| compound | symmetry | system | theory | remark | result |
|---|---|---|---|---|---|
| Ti8C6SbAs | P2/m | - | SCAN+rVV10 | - | E_f -0.95 eV atom⁻¹ |
| chalcopyrite ZnSnP2 | I-42d | Sc substituting for Zn, 1 in 10 | BEEF-vdW | doubtful: it includes the strain energy of another functional's geometry | energy of substitution -0.29 eV |
| SrCrNiP2 | I-4m2 | (100) surface plane, 11.4 Å thick layer | DFT-LDA | - | magnetization M 0.25 μB per atom |
| In7NP3As3 | Imm2 | neutral As-on-P antisite (site 1 of 3), 28-atom cell | DFT (PBEsol) | - | calculated occupied-unoccupied gap 0.000 eV |